formula & space group & method & calculated band gap [eV] \\
\hline
NaNCO & R3m & WC & 4.5 \\